Calculated properties

monoclinic PdHBr<sub>4</sub> (C2/c) was studied in r²SCAN+rVV10, where its D(E<sub>F</sub>) equals 0.28 per eV per atom.